Simulation summary

Mg<sub>4</sub>Ag<sub>5</sub>In (P4/mmm), (105) facet by r²SCAN => vacuum work function 4.15 eV